Q: What does PET-MAD-S 1.6 (machine-learned potential) give for Mg2CuAuF6 (space group Fm-3m) (remark: doubtful: the cell and its end members may not have kept one structure)?
A: The MgAuF3–MgCuF3 mixing energy (Pm-3m endmembers as reference) is 3.238 meV per atom.